Calculated properties

- 4H-SiC (No. 186), S substituting for C next to Ti substituting for Si, 4H, q = +2, point group C3v: PBEsol at r2SCAN's lattice average S–Si bond length over 3 bonds to the defect S 2.190 Å